First-principles data

Formula; System; Functional; Remark; Result
splitting of an adsorbed H2 molecule into 2 H adatoms on Rh(111); -; RPBE//rev-vdW-DF2; not checked against measurements; reaction energy (each species adsorbed separately) -0.53 eV
reaction CH3* → CH2* + H* on Al-terminated θ-CuAl2(001) precovered with 4.1 CH3 per nm²; cell cross-section 1.46 nm^2; r²SCAN+rVV10//rev-vdW-DF2; "not checked against measurements; the surface itself rearranges"; reaction energy (each species adsorbed separately) -0.25 eV
reaction of Al(CH3)* with H* forming Al* and CH4* on Al/Rh-terminated RhAl(110); -; RPBE//rev-vdW-DF2; this method puts whole depositions too far uphill; reaction energy (each species adsorbed separately) 0.71 eV
Si0.5Ge0.5(100)-(2×1), with one F on each dimer atom; etch step (*Ge)2(*SiF)GeF + H(g) → (*Ge)2GeHF + *SiF• (H• breaking the Ge-Si dimer bond, from the Ge side), 1.22 nm^2 surface supercell; HSE06-D3(BJ)//r²SCAN+rVV10 with a ωB97M-V cluster correction; "not checked against measurements; one random arrangement of the alloy"; reaction energy (from the separated reactants to the product) -1.29 eV